r2SCAN predicts that InP: the InP(110) surface with 1 Cl, 1 S and 2 H added, structure 92be85 has an energy from the start of -0.64 eV.
r2SCAN+rVV10 gives AgZn2InS4 [I-4] an energy of formation of -0.75 eV/atom.
r2SCAN predicts that Si: silicon with 1 B and 2 P added, and 2 Si removed, in charge state +1, structure 191b1f has an energy from the start of -1.73 eV.
HSE06 gives Na$_{2}$SiO$_{2}$(OH)$_{2}$ [No. 5] a calculated band gap of 6.28 eV.
r2SCAN+rVV10 gives BaMg$_{2}$P$_{2}$ [No. 164] a net moment of 0.00 μB/atom.
r2SCAN gives vaterite-type YBO$_{3}$ [No. 15] a hole self-trapping energy of 0.71 eV and a depth of the self-trapped hole's level of 2.12 eV.
band alignment in G0W0 (on r2SCAN's bands) gives the (001) surface of PbInF7 [P21] an ionisation energy by G0W0 of 13.47 eV and an electron affinity by G0W0 at the most stable face of 7.87 eV.
r2SCAN predicts that KNbO2 [P63/mmc] has a net moment of 0.00 μB/atom.